Simulation summary

Within DFT (PBEsol), the (110) surface of Sc2PtSn (P4/mmm, tetragonal) (film thickness 9.3 Å) is found to have a WF of 3.76 eV.
The (10-10) surface of BaRh2Sb (R-3m, rhombohedral) (film thickness 6.5 Å) was studied in EV93, where its WF equals 3.11 eV.
The (100) surface of Pd2Cu2Sn (C2/m) (12.6 Å film) was studied in DFT (PBEsol), where its WF equals 4.57 eV.
A (010) film of Zr2PtGe (about 8 Å thick (on the ordered crystal's own axes), with Au for the outermost Pt) was studied in hybrid DFT (HSE06), where its WF equals 3.75 eV.
Within DFT (r2SCAN), the (100) surface of Ca3Zn (Pnma, orthorhombic) (film thickness 3.9 Å) is found to have a WF of 2.45 eV.
Within WC, the (110) surface of HfPd4Zn5 (P4/mmm) (8.7 Å film) is found to have a WF of 4.35 eV.
The (001) surface of CaGaAl2 (Pnma, orthorhombic) (film thickness 16.9 Å) was studied in r2SCAN+rVV10, where its WF equals 3.81 eV.
A (11-20) film of RuCu (slab thickness of about 8 Å) was studied in DFT (r2SCAN), where its WF equals 4.49 eV.
Within DFT (r2SCAN), the (10-10) surface of HfRh3Ge2 (P63/mmc) (11.0 Å film) is found to have a WF of 4.64 eV.
Within DFT (r2SCAN), the (101) surface of Fe2PtPdNi2 (P4/mmm) (5.1 Å film) is found to have a WF of 4.46 eV.
Within hybrid DFT (HSE06), the (010) surface of LaY2Ni4Zn2 (C2/m, monoclinic) (film thickness 6.2 Å) is found to have a WF of 3.31 eV.
The (110) surface of InSnBi (F-43m, cubic) (film thickness 7.8 Å) was studied in DFT (PBEsol), where its WF equals 4.12 eV.
The (010) surface of Ta4Au (Fmmm, orthorhombic) (film thickness 9.0 Å) was studied in DFT (PBEsol), where its WF equals 4.80 eV.
The (101) surface of Y5PtZn4 (P4/mmm, tetragonal) (film thickness 13.8 Å) was studied in DFT (r2SCAN), where its WF equals 3.44 eV.
Within rev-vdW-DF2, the (100) surface of Sr3Al2Sn2 (Immm) (6.7 Å film) is found to have a WF of 3.25 eV.
The (001) surface of Ti3B3N (Cmcm, orthorhombic) (film thickness 4.5 Å) was studied in HISS, where its WF equals 3.75 eV.
Within hybrid DFT (HSE06), the (010) surface of Au5Zn2Al2 (C2/m, monoclinic) (film thickness 6.5 Å) is found to have a WF of 4.63 eV.
Within DFT (r2SCAN), the (110) surface of CoPt8 (I4/mmm, tetragonal) (film thickness 17.5 Å) (remark: doubtful: the cells may be in different spin or electronic states, so their differences needn't come from the stated change) is found to have a WF of 5.61 eV.
Within r2SCAN+SOC, the (110) surface of HfZn8 (I4/mmm, tetragonal) (film thickness 11.7 Å) is found to have a WF of 4.35 eV.
The (10-10) surface of Nb (P6_3/mmc, hexagonal) (film thickness 9.4 Å) was studied in DFT (r2SCAN), where its WF equals 4.02 eV. When Nb (bcc, Im-3m) is measured, the work function is 4.01 eV.
A (100) film of CaCu9Cd2 (slab thickness of about 8 Å) was studied in DFT (r2SCAN), where its WF equals 4.41 eV.
The (100) surface of Mn2GaGe (I4mm, tetragonal) (film thickness 4.1 Å) was studied in DFT (r2SCAN) (remark: doubtful), where its WF equals 4.21 eV.
Within hybrid DFT (HSE06), a (100) film of Ta2WB2 (around 12 Å in thickness, indices relative to the ordered structure's axes, outermost Ta exchanged for Ti) is found to have a WF of 3.96 eV.
Within hybrid DFT (HSE06), the (010) surface of CrZrTaC3 (Imm2, orthorhombic) (film thickness 6.7 Å) is found to have a WF of 4.02 eV.